First-principles data

## tetragonal Fe4Co3Mn (P4/mmm)
AM05 results
formation enthalpy: 0.03 eV atom⁻¹

## ScCu2PS2 (I4/mmm)
PBEsol results
formation enthalpy: -0.54 eV atom⁻¹

## MgCu5S6 (Cm)
PET-OMat-S (machine-learned potential) results
formation enthalpy: -0.35 eV atom⁻¹

## trigonal Al5InN6 (P31m)
PET-OMAD-S (machine-learned potential) results
formation enthalpy: -1.23 eV atom⁻¹

## monoclinic Ce2Pt2CdPb (Cm)
PBE results
formation enthalpy: -0.70 eV atom⁻¹

## rhombohedral Ti4NbN5 (R-3m)
PET-MAD-S 1.6 (machine-learned potential) results
formation enthalpy: -1.82 eV atom⁻¹

## t-hafnium oxide
PBE results
remark: doubtful: it includes the strain energy of another functional's geometry
formation enthalpy: -3.39 eV atom⁻¹
experimental value: HfO2 (monoclinic, P21/c): formation enthalpy = -1144 kJ/mol, or -3.953 eV/atom

## ZrCrS2 (Pmm2)
PBE results
remark: not the ground state
formation enthalpy: -0.99 eV atom⁻¹